First-principles data

1. Zr5ZnSb3 (P63/mcm), neutral Zr vacancy (8-fold site), 36-atom cell, from the pure elements: r²SCAN defect formation enthalpy ΔHf 1.69 eV
2. triclinic InHS (P-1), Sb_S, site fraction 1/8: HSE06+D3(BJ) (remark: doubtful: it includes the strain energy of another functional's geometry) energy of substitution 2.89 eV
3. tetragonal CaAl4 (I4/mmm), (100) facet, film thickness 4.3 Å: HSE06 (remark: doubtful: it includes the strain energy of another functional's geometry) surface energy 0.92 J/m2
4. rhombohedral In3Sn3Se8 (R-3m): r²SCAN+D3(BJ) mean density of states in a window of roughly ±0.4 eV centred on EF 0.377 states/eV per atom
5. monoclinic LiBaPO4 (Cc), Si_P, site fraction 1/6: r²SCAN energy of substitution 2.03 eV
6. monoclinic Ga2AlAsTeS2 (Cm): LDA (remark: doubtful: it includes the strain energy of another functional's geometry) E_mix (ref. Ga2AlAsTe3 and Ga2AlAsS3, both Cm) 34.79 meV/atom
7. trigonal Hf2Sn2S3Se5 (P3m1), Hf_i^{0}, calculated in a cell of 36 atoms: r²SCAN+D3(BJ) largest atomic shift in the host crystal 2.809 angstrom
8. C15 NbCr2 (Fd-3m), Pb substituting for Nb, 1 in 8: PBEsol+DMFT largest long-lived d-shell local moment in the paramagnetic state 0.228 Bohr magnetons, largest unscreened (instantaneous) d-shell local moment 2.015 Bohr magnetons